Task: estimate the DD-r2SCAN result for the V_O–Ti_Hf pair in monoclinic hafnium dioxide [#14] (in its lowest form at each charge) (remark: not checked against measurements).
Answer: lowest eigenvalue of the elastic dipole tensor in charge state +2, with the Fermi level at the VBM (positive for lattice expansion) -15.0 eV, median eigenvalue of P_ij for q = +2 and E_F = E_v (positive = lattice expansion) -5.5 eV and P_max(q = +2, E_F = E_VBM), largest eigenvalue of the elastic dipole tensor (positive = expansion) -0.5 eV